| Crystal | Space group | System | Method | Electronic DOS in a window of about ±0.4 eV centered on the Fermi energy [states/eV per atom] |
|---|---|---|---|---|
| In$_5$S$_8$ | I$\bar{4}$m2 | Ge-on-In substitution (4-fold site), sublattice concentration 1/10 | PBEsol | 0.569 |